Simulation summary

| crystal | system | theory | remark | ¹⁷O NMR quadrupolar coupling parameter C_Q [MHz] |
|---|---|---|---|---|
| InGaZnO$_4$ in the amorphous state | O atom (bonded to 2 In, 1 Ga and 1 Zn; 2.91 Å from the defect) at interstitial H (charge -1; as H on metal; nearest metals Ga at 1.6 Å, Ga at 2.1 Å, Zn at 3.3 Å, In at 3.3 Å and Ga at 3.3 Å) | HSE06 on r2SCAN geometries | such values missed their lab check; a learned potential made the glass; usually not the lowest form at this charge | 1.48 |